Simulation summary

Formula & Symmetry & System & Theory & Enthalpy of formation [eV/atom] \\
\hline
Zr$_{4}$CuO$_{2}$ & Cmcm & - & r2SCAN meta-GGA & -1.70 \\
GdNi2P2 & I4/mmm & - & r2SCAN meta-GGA & -1.07 \\
BaMg7Zn56O64 & Cm & - & r2SCAN meta-GGA & -1.78 \\
Li$_{3}$Ni$_{4}$SbO$_{8}$ & C2/m & - & r2SCAN+rVV10 & -1.63 \\
LiNiSnO$_{4}$ & Imma & - & r2SCANh & -1.69 \\
Dy$_{2}$Co$_{2}$Ga & Immm & spin-unpolarized & r2SCAN meta-GGA & -0.31 \\
La$_{4}$Si$_{3}$ & I$\bar{4}$3d & - & r2SCAN meta-GGA & -0.76 \\
Ba$_{3}$Sn$_{2}$ & P4$_{3}$2$_{1}$2 & - & r2SCAN+rVV10 & -0.83 \\
Hf$_{3}$FeCo$_{8}$ & R3m & - & r2SCAN meta-GGA & -0.22 \\
In31OsTe16S32 & Cm & - & r2SCAN+rVV10 & -0.57 \\
NdCo4Sn6 & I-42m & - & r2SCAN+rVV10 & -0.18 \\
ordered Mg$_{0.8}$Hg$_{0.2}$S & Cmc2$_{1}$ & - & HSE06 hybrid DFT & -1.31 \\